Simulation summary

Formula & Case & Functional & Remark & Result \\
\hline
hydrogen-terminated germanium (111) with one Ge-H bond per top-layer atom & etch step (*Ge)2GeF2 → the surface without it + GeF2(g) (GeF2 leaving; once the site has reacted with 1 HF), 1.25 nm² cell & HSE06-D3(BJ)//r2SCAN+rVV10 & r2SCAN+rVV10 missed its lab check on barriers; the products lie above the transition state; the saddle covers only part of the step; the saddle may be that of another motion & activation barrier 1.62 eV; overall barrier (largest rise from any state to a later one, desorption included) 2.29 eV \\
α-cristobalite SiO2(101) with 4.9 single silanols per nm² & reaction O-VOCl2* + NH3 → O-VOCl(NH2)* + HCl (co-reactant's ligand exchange; following O-H* + VOCl3 → O-VOCl2* + HCl; the grafted V is bonded to one O of the surface), 1.63 nm² cell & RPBE//r2SCAN+rVV10 & r2SCAN+rVV10 missed its lab check on barriers & activation barrier (from the adsorbed state) 1.28 eV; transition-state energy (relative to the separated reactants) 0.96 eV; reverse barrier (from the adsorbed products) 0.38 eV; overall barrier (largest rise from any state to a later one, desorption included) 1.28 eV \\